DFT results

## SiCO glass without hydrogen (carbon content 9 at.%, represented by Si42C10O64), reaction Si-O + HF → Si-F + H-O of one molecule with one Si-O bond, single typical site: bond length 1.63 Å, Si under attack with 4 O neighbors, departing O with 2 Si neighbors and a bond angle of 134°
transition-state theory on r²SCAN+rVV10 results
remark: not checked against measurements; the glass is a bond-switching model; the attacked bond doesn't fully break; no tunnelling or back reaction
log10 of the prefactor in s⁻¹ (including the zero-point term, 25 °C): 13.5
log10 of the rate constant in s⁻¹ (once the molecule is beside the bond, 400 °C): 4.4
log10 of the rate per bond in s⁻¹ (in equilibrium with the gas at 1 bar, 400 °C): 0.1
log10 of the prefactor in s⁻¹ (including the zero-point term, 400 °C): 13.0
log10 of the rate constant in s⁻¹ (once the molecule is beside the bond, 900 °C): 7.9
log10 of the rate per bond in s⁻¹ (in equilibrium with the gas at 1 bar, 900 °C): 2.4

## SiO2 (amorphous, Si:OH = 6:1, model formula Si36O75H6), reaction Si-O + NH3 → Si-NH2 + H-O of one molecule with one Si-O bond, single typical site: bond length 1.61 Å, Si under attack with 4 O neighbors, departing O with 2 Si neighbors and a bond angle of 156°
transition-state theory on r²SCAN+rVV10 results
remark: not checked against measurements; the glass is a bond-switching model; no tunnelling or back reaction
log10 of the prefactor in s⁻¹ (including the zero-point term, 25 °C): 12.9
log10 of the rate constant in s⁻¹ (once the molecule is beside the bond, 400 °C): -1.8
log10 of the rate per bond in s⁻¹ (in equilibrium with the gas at 1 bar, 400 °C): -6.4
log10 of the prefactor in s⁻¹ (including the zero-point term, 400 °C): 12.0
log10 of the rate constant in s⁻¹ (once the molecule is beside the bond, 900 °C): 3.7
log10 of the rate per bond in s⁻¹ (in equilibrium with the gas at 1 bar, 900 °C): -1.5

## amorphous hydrogenated silicon carbonitride (a-SiCN:H) containing 39 at.% hydrogen (Si36N22C28H54 model), reaction Si-H + HBr → Si-Br + H2 of one molecule with one Si-H bond, r(Si–H) = 1.49 Å, one bond selected for low E_product, attacked Si CN = 1 (H) + 3 (N), leaving H CN = 1 (Si)
transition-state theory on r²SCAN+rVV10 results
remark: not checked against measurements; the glass is a bond-switching model; other bonds change too; no tunnelling or back reaction
log10 of the prefactor in s⁻¹ (including the zero-point term, 900 °C): 13.5

## organosilicate glass (SiCOH) with two methyl groups to three Si (modelled as Si27C18O45H54), reaction Si-CH3 + HCl → Si-Cl + CH4 of one molecule with one Si-CH3 bond, at one 1.85 Å bond picked as typical, with the attacked Si bonded to 3 O and 1 C, and the leaving C to 3 H and 1 Si at angles of 108°, 112° and 113° to the bond
transition-state theory on r²SCAN+rVV10 results
remark: not checked against measurements; the glass is a bond-switching model; no tunnelling or back reaction
log10 of the prefactor in s⁻¹ (including the zero-point term, 25 °C): 11.8
log10 of the rate constant in s⁻¹ (once the molecule is beside the bond, 400 °C): -2.7
log10 of the rate per bond in s⁻¹ (in equilibrium with the gas at 1 bar, 400 °C): -7.1
log10 of the prefactor in s⁻¹ (including the zero-point term, 400 °C): 12.2
log10 of the rate constant in s⁻¹ (once the molecule is beside the bond, 900 °C): 3.7
log10 of the rate per bond in s⁻¹ (in equilibrium with the gas at 1 bar, 900 °C): -1.6

## Ta2O5 with an amorphous structure, reaction Ta-O + H2 → Ta-H + H-O of one molecule with one Ta-O bond, single typical site: bond length 1.95 Å, Ta under attack with 6 O neighbors, departing O with 2 Ta neighbors and a bond angle of 145°
transition-state theory on r²SCAN+rVV10 results
remark: not checked against measurements; a learned potential made the glass; other bonds change too; reducing the cations instead may be far more favourable; the attacked bond doesn't fully break; a higher saddle may lie on the way; the search may have missed a lower form; no tunnelling or back reaction
log10 of the prefactor in s⁻¹ (including the zero-point term, 25 °C): 13.1
log10 of the prefactor in s⁻¹ (including the zero-point term, 400 °C): 12.6
log10 of the prefactor in s⁻¹ (including the zero-point term, 900 °C): 12.4

## Ga2O3 with an amorphous structure, reaction Ga-O + H2O → Ga-OH + H-O of one molecule with one Ga-O bond, for one 1.79 Å Ga–O bond selected for low product energy, attacked Ga coordinated by 4 O, leaving O by 2 Ga, Ga–O–Ga angle 103°
transition-state theory on r²SCAN+rVV10 results
remark: not checked against measurements; a learned potential made the glass; other bonds change too; includes the molecule's move from another atom, where it may react more easily; the attacked bond doesn't fully break; no tunnelling or back reaction
log10 of the prefactor in s⁻¹ (including the zero-point term, 25 °C): 14.8
log10 of the prefactor in s⁻¹ (including the zero-point term, 400 °C): 14.4
log10 of the prefactor in s⁻¹ (including the zero-point term, 900 °C): 14.3

## F-doped silicon oxide (SiOF) with 7 at.% F (amorphous Si36F8O68 model), reaction Si-O + H2 → Si-H + H-O of one molecule with one Si-O bond, single typical site: bond length 1.62 Å, Si under attack with 4 O neighbors, departing O with 2 Si neighbors and a bond angle of 128°
transition-state theory on r²SCAN+rVV10 results
remark: not checked against measurements; the glass is a bond-switching model; a higher saddle may lie on the way; no tunnelling or back reaction
log10 of the prefactor in s⁻¹ (including the zero-point term, 25 °C): 8.7
log10 of the rate constant in s⁻¹ (once the molecule is beside the bond, 400 °C): -12.3
log10 of the rate per bond in s⁻¹ (in equilibrium with the gas at 1 bar, 400 °C): -14.1
log10 of the prefactor in s⁻¹ (including the zero-point term, 400 °C): 8.7
log10 of the rate constant in s⁻¹ (once the molecule is beside the bond, 900 °C): -3.5
log10 of the rate per bond in s⁻¹ (in equilibrium with the gas at 1 bar, 900 °C): -5.3

## amorphous SiO2, reaction Si-O + HCl → Si-Cl + H-O of one molecule with one Si-O bond, at one 1.63 Å bond picked for a low product, with the attacked Si bonded to 4 O, and the leaving O to 2 Si at an angle of 143° to the bond
transition-state theory on r²SCAN+rVV10 results
remark: not checked against measurements; a learned potential made the glass; no tunnelling or back reaction
log10 of the prefactor in s⁻¹ (including the zero-point term, 900 °C): 11.6

## Y2Si2O7 with an amorphous structure, reaction Si-O + H2O → Si-OH + H-O of one molecule with one Si-O bond, one 1.7 Å bond screened for low product energy, nearest neighbours 4 O for the attacked Si and 2 Si plus 1 Y for the leaving O, whose remaining bonds lie 128° and 139° from this one
transition-state theory on r²SCAN+rVV10 results
remark: not checked against measurements; a learned potential made the glass; other bonds change too; the highest of 3 saddles; the H passes by way of another atom; includes the molecule's move from another atom, where it may react more easily; rough, as the saddle's unstable mode wasn't resolved; no tunnelling or back reaction
log10 of the prefactor in s⁻¹ (including the zero-point term, 25 °C): 13.1
log10 of the prefactor in s⁻¹ (including the zero-point term, 400 °C): 12.6
log10 of the prefactor in s⁻¹ (including the zero-point term, 900 °C): 12.5

## phosphosilicate glass with one P to eight Si (modelled as Si32P4O74), reaction P-O + NH3 → P-NH2 + H-O of one molecule with one P-O bond, at one 1.59 Å bond picked for a low transition state, with the attacked P bonded to 4 O, and the leaving O to 2 P at an angle of 132° to the bond
transition-state theory on r²SCAN+rVV10 results
remark: not checked against measurements; the glass is a bond-switching model; the highest of 2 saddles; rough, as the saddle's unstable mode wasn't resolved; a higher saddle may lie on the way; no tunnelling or back reaction
log10 of the prefactor in s⁻¹ (including the zero-point term, 25 °C): 11.1
log10 of the rate constant in s⁻¹ (once the molecule is beside the bond, 400 °C): 0.8
log10 of the rate per bond in s⁻¹ (in equilibrium with the gas at 1 bar, 400 °C): -4.2
log10 of the prefactor in s⁻¹ (including the zero-point term, 400 °C): 11.3
log10 of the rate constant in s⁻¹ (once the molecule is beside the bond, 900 °C): 5.3
log10 of the rate per bond in s⁻¹ (in equilibrium with the gas at 1 bar, 900 °C): -0.5

## Si52N56H16 supercell representing Si-rich amorphous SiN:H with 13 at% H, reaction Si-Si + HF → Si-F + H-Si of one molecule with one Si-Si bond, at one 2.6 Å bond selected for low transition-state energy, attacked Si coordinated by 2 N and 2 Si, leaving Si by 1 N and 3 Si, its other bonds at 109°, 112° and 126° to the breaking bond
transition-state theory on r²SCAN+rVV10 results
remark: not checked against measurements; the glass is a bond-switching model; no tunnelling or back reaction
log10 of the prefactor in s⁻¹ (including the zero-point term, 900 °C): 12.8

## hydrogenated a-SiC containing 42 atom % H (Si40C44H60 supercell), reaction Si-H + H2 → Si-H + H2 of one molecule with one Si-H bond, one typical site, r(Si–H) = 1.5 Å, CN of attacked Si = 1 H + 3 C, CN of leaving H = 1 Si
transition-state theory on r²SCAN+rVV10 results
remark: not checked against measurements; the glass is a bond-switching model; other bonds change too; no tunnelling or back reaction
log10 of the prefactor in s⁻¹ (including the zero-point term, 25 °C): 12.8
log10 of the rate constant in s⁻¹ (once the molecule is beside the bond, 400 °C): -3.5
log10 of the rate per bond in s⁻¹ (in equilibrium with the gas at 1 bar, 400 °C): -12.8
log10 of the prefactor in s⁻¹ (including the zero-point term, 400 °C): 12.2
log10 of the rate constant in s⁻¹ (once the molecule is beside the bond, 900 °C): 2.9
log10 of the rate per bond in s⁻¹ (in equilibrium with the gas at 1 bar, 900 °C): -4.5